Compound	System	Method	Remark	Arrhenius activation energy referenced to the adsorbed state at 250 °C [eV]	log10 of the rate constant from the adsorbed state in s⁻¹ at 250 °C	log10 of the back-reaction rate constant in s⁻¹ at 250 °C	Arrhenius-form activation energy for release of the gaseous product from the surface at 250 °C [eV]	log10 of the desorption rate constant of the gaseous product in s⁻¹ at 250 °C	Base-10 logarithm of the reactive sticking coefficient, 250 °C
amorphous SiO2 with 4.1 OH per nm²	reaction Mo(CO)6 → Mo(CO)5* + CO at a full inhibitor layer of bis(dimethylamino)dimethylsilane (bound by SiMe2(NMe2)2 + H* → SiC4H12N* + C2H7N; 2.1 per nm²), less one molecule per cell,, 1.45 nm² cell, gas at 10 Pa	transition-state theory on ωB97M-V//r2SCAN+rVV10	not checked against measurements; one patch of a glass that a learned potential made; the reference layer relaxed to a lower form; the slab has a lower form; with estimated vibrations	1.28	0.5	10.4	0.11	12.4	-10.7